Mn2Pd3Al (P4mm), spins alternating (001) planes by GGA-PBEsol => volume 14 Å³/atom
W3Mo3Ni2 (P4mm, tetragonal) by HSE => volume 14 Å³/atom